| crystal | case | functional | remark | result |
|---|---|---|---|---|
| the reaction SiOC(CF3)(CHC(CF3)(O))* → hfac* + Si* on Ru(0001) | hfac: hexafluoroacetylacetonate | optB88-vdW//rev-vdW-DF2 | the same calculation in rev-vdW-DF2 missed its lab check | barrier height from the adsorbed reactant to the transition state 0.45 eV |
| CN_ads → C_ads + N_ads on Mo(110) (O precoverage = 10.7 nm⁻²) | slab area 1.12 × 10⁻¹⁴ cm² per cell | rev-vdW-DF2 | this method missed its lab check on clean surfaces' barriers; the layer has a lower arrangement that the search missed; the barrier may be far too high, as the path may not begin at the reactant's lowest pose; the surface itself rearranges; the layer rearranges into a higher form than its reference, and a lower one may exist | barrier height from the adsorbed reactant to the transition state 1.39 eV; ΔE_TS relative to the clean surface (gas-phase reference for both) 0.74 eV |
| bond scission in CCHCHCHC* to give CHCHCHC* and a carbon adatom on Rh(111) with a pre-existing oxygen adlayer of 6.0 atoms per nm² | slab area 1.01 × 10⁻¹⁴ cm² per cell | r2SCAN+rVV10//rev-vdW-DF2 | the same calculation in rev-vdW-DF2 missed its lab check on clean surfaces' barriers; the slab's lower magnetic state isn't used | barrier height from the adsorbed reactant to the transition state 1.58 eV; reverse activation barrier from the separately adsorbed products 0.74 eV; ΔE_TS relative to the clean surface (gas-phase reference for both) 0.95 eV |